We ran rev-vdW-DF2 on an ordered monolayer of the phosphonic acid C11H26NO3P (R-PO(OH)2 → RPO3H* + ½ H2, R = 11-aminoundecyl) on bare Ir(111) substrate (packing density 3.93 molecules/nm², 1 per supercell) (remark: this kind of calculation missed its lab check; such tilts were far too large) and found that its chain tilt with respect to the substrate normal is 47 °.

When $\mathrm{Ru_{Al}}$ in aluminum nitride (charge 0, spin 1/2, about C1 symmetry, nucleus: Al with 4 N at 1.88 to 1.91 Å, 3.21 Å from the atom with the most spin) is calculated with r2SCAN on HSE06 geometries (remark: the isotropic part lacks core polarization), the isotropic hyperfine parameter a for ²⁷Al is 11.0 MHz and the ²⁷Al anisotropic hyperfine constant b (A∥ = a + 2b) is 0.79 MHz.

When the removal of one surface atom as H2O(g) on (0001) surface of α-quartz SiO$_2$ with 9.7 F per nm², then 2.8 HF per nm² adsorbed (1.44 nm² supercell) is calculated with RPBE//r2SCAN+rVV10 (remark: not checked against measurements; a rebuilt layer, which a real surface needn't reach; an upper bound), the lowest-energy removal cost among the sites examined, any ligands taken off the surface is 0.35 eV.

We ran r²SCAN on Pt on Ta's site in TaN in P-62m (the lowest of the inequivalent sites) and found that its q$_{Bader}$(Pt) is -0.34 e, its atomic magnetic moment of platinum is 0 μB, its relaxation volume is 2.6 Å3 and its minimum Pt-N distance is 2.00 Å.

When $\mathrm{Pt_{Si}}$ in 4H-silicon carbide in P6$_3$mc, #186 (4H polytype, charge -1, spin 3/2, on the hexagonal site of Si, about C3v symmetry, nucleus: Pt with 4 C at 2.07 to 2.09 Å, part of the defect and with the most spin) is calculated with PBEsol on HSE06 geometries (remark: transition-metal guests' couplings missed their lab check; the orbital term is left out, and may be large), the b(¹⁹⁵Pt) (A$_∥$ = a$_{iso}$ + 2b) is -5.58 MHz.

When diffusion of the $\mathrm{N_{O}}$-$\mathrm{Va_{O}}$ complex in tetragonal hafnium silicate in I4$_1$/amd, #141 (path: the lowest for long-range travel along one line, charge -1) is calculated with PBEsol (remark: a rival form or path lies close; not checked against measurements), the lowest principal value of the elastic dipole difference, saddle point minus orientation-averaged ground state (positive = expansive) is -0.3 eV, the intermediate principal value of the saddle-point elastic dipole tensor relative to the orientation-averaged ground state (positive = expansive) is 4.6 eV and the largest principal value of the saddle-point elastic dipole tensor relative to the orientationally averaged ground-state dipole tensor (positive for lattice expansion) is 14.7 eV.

When an O vacancy (charge +2; 1.1 Å into the amorphous HfO2 from the interface; nearest its centre are O at 1.1 Å, Hf at 1.9 Å and Hf at 2.5 Å) in a stack of amorphous HfO2 on monolayer MoS2 is calculated with PBEsol on HSE06+D3(BJ) geometries (remark: atoms' shifts narrowly missed their lab check; one small model of the interface; the defect has rebonded away from its first site), the initial-state shift in the 1s binding energy of one oxygen atom caused by the defect centered 3.4 Å away is 0.30 eV, the initial-state shift in the 1s binding energy of one oxygen atom caused by the defect centered 3.6 Å away is 0.73 eV, the initial-state shift in the 1s binding energy of one oxygen atom caused by the defect centered 3.7 Å away is 0.31 eV, the initial-state shift in the 1s binding energy of one oxygen atom caused by the defect centered 4.0 Å away is 0.67 eV and the initial-state shift in the 1s binding energy of one oxygen atom caused by the defect centered 4.1 Å away is 0.17 eV.

We ran PBEsol on rescaled r2SCAN geometries on one Ar atom captured by the Ni monovacancy in trigonal Al$_3$Ni$_2$ in P$\bar{3}$m1, #164 (6 Al and 1 Ni around the Ar atom, Al of the host moved out of lattice position) (remark: not checked against measurements) and found that its interstitial Ar–vacancy binding energy without zero-point correction (positive = attractive) is 1.26 eV and its trapping energy of interstitial argon at the vacancy (positive if trapping is favourable, including r2SCAN zero-point energy) is 1.27 eV.

When the band of the antisymmetric Hf-N stretch of N bonded to two C and Hf (mixed with the rock of CH3 bonded to N; symmetric N-C stretch of CH3 bonded to N; 2 modes per cell) at the reacting site after the step Ge-H* + Hf(NMe2)4 → Ge-Hf(NMe2)3* + HNMe2 on Ge(111), with one H on each top Ge atom (1.2 nm² cell) is calculated with rev-vdW-DF2 (remark: not checked against measurements; the product may have lower forms), the out-of-plane IR intensity per cell is 0.0 km/mol.

When $\mathrm{Nb_{Al}}$ in monoclinic Al$_7$GaN$_8$ in Cm, #8 (ordered compound, not a random alloy, Wyckoff site 4b, 4 × N at d$_{avg}$ = 1.89 Å) is calculated with HSE06, the highest thermodynamically stable charge state is 2 e.

When a Ga atom (bonded to 4 O; 3.28 Å from the defect) at an O vacancy (charge +2; the missing O was bonded to 2 Ga and 1 Zn; nearest metals Zn at 2.4 Å, Ga at 2.5 Å, Ga at 2.8 Å, Ga at 2.9 Å and Zn at 3.3 Å) in amorphous gallium-zinc oxide (2:1 Ga:Zn) is calculated with LAK on r2SCAN geometries (remark: such values missed their lab check; a learned potential made the glass; the sign means little, as η is near 1), the quadrupole interaction constant C_Q of the ⁷¹Ga nucleus is -15.3 MHz.

When a surface W atom (bonded to 2 O, H and 10 W; 1.2 Å below the adsorbate-free surface's top heavy atom) beside the adsorbed product of the step H2O → OH* + H* (H2O dissociates at a bond to H) on W(110)-(2×1) with 0.5 ML of O in threefold hollow sites (surface coverage 0.88 nm⁻²) is calculated with r2SCAN on r2SCAN+rVV10 geometries (remark: the product may have lower forms), the initial-state Bader charge of W (no core hole) is 0.75 e and the net Bader charge of the core-ionized tungsten atom, core-hole charge included is 0.20 e.